First-principles data

[PBE+D3(BJ)] SnSSe in P6_3mc, biaxial ε_∥ = -0.8%, (0001) plane (remark: doubtful): ε_s = 18